First-principles data

- gaseous AlH2(OH): PBE0-D3(BJ) d(Al-H), centre to ligand 1.575 angstrom, d(Al-O), centre to ligand 1.696 angstrom, q(Al) of the central atom, IAO 1.00 e, QTAIM atomic charge q(Al) at the central atom 2.31 e
- gaseous AlH2(NH2)⁻, doublet, anion of: amidodihydridoaluminium: ωB97X-D3(BJ) (remark: the ion is at best metastable) centre-to-ligand Al–H distance 1.631 angstrom, Al–N interatomic distance 1.863 angstrom, θ_H-Al-H 114 deg, H–Al–N angle 110 deg
- gaseous AlH(NHtBu)⁺, singlet, cation of: (tert-butylamido)hydridoaluminium: ωB97X-D3(BJ) centre-to-ligand Al–H distance 1.546 angstrom, Al–N interatomic distance 1.717 angstrom, H–Al–N angle 165 deg
- reactant complex (RC) for the abstraction AlH(CH3)2(g) + O(g) → Al(CH3)2(g) + OH(g), triplet state: ωB97X-D3(BJ) interatomic distance R(Al-H) for the bond cleaved during the reaction 1.59 angstrom, Mayer bond index of the Al-H bond that the reaction cleaves 0.94, separation of the oxygen and hydrogen atoms between which the reaction forms a bond 2.80 angstrom, Mayer bond order (MBO) of the O–H bond created during the reaction 0.00
- gaseous AlH(NiPr2)⁻, singlet, anion of: (diisopropylamido)hydridoaluminium: ωB97X-D3(BJ) centre-to-ligand Al–H distance 1.702 angstrom, Al–N interatomic distance 1.873 angstrom, H–Al–N angle 98 deg
- the transition state of the gas-phase ligand exchange SiH3N(CH3)2 + Al(CH3)3 → SiH2(CH3)(N(CH3)2) + AlH(CH3)2, singlet path: ωB97X-D3(BJ) distance between the Al and H atoms of the bond being made 1.69 angstrom, Mayer bond order of the forming Al-H bond 0.40
- gaseous AlH(NMe2)2: PBE0-D3(BJ) d(Al-H), centre to ligand 1.580 angstrom, d(Al-N), centre to ligand 1.777 angstrom, q(Al) of the central atom, IAO 1.00 e, QTAIM atomic charge q(Al) at the central atom 2.35 e
- reactant-side complex (gas-phase ligand exchange, SiH2I2 + AlCl3 → SiHClI2 + AlHCl2), singlet state: ωB97X-D3(BJ) separation of the aluminum and hydrogen atoms between which the reaction forms a bond 3.37 angstrom, Mayer bond order (MBO) of the Al–H bond created during the reaction 0.00
- the product complex of the gas-phase abstraction AlH(CH3)2 + NH2 → Al(CH3)2 + NH3, doublet: ωB97X-D3(BJ) interatomic distance R(Al-H) for the bond cleaved during the reaction 2.65 angstrom, Mayer bond index of the Al-H bond that the reaction cleaves 0.00, separation of the nitrogen and hydrogen atoms between which the reaction forms a bond 1.02 angstrom, Mayer bond order (MBO) of the N–H bond created during the reaction 0.97
- gaseous AlH2(hmds)⁺, doublet, cation of: (bis(trimethylsilyl)amido)dihydridoaluminium: ωB97X-D3(BJ) centre-to-ligand Al–H distance 1.566 angstrom, Al–N interatomic distance 1.879 angstrom, θ_H-Al-H 134 deg, H–Al–N angle 113 deg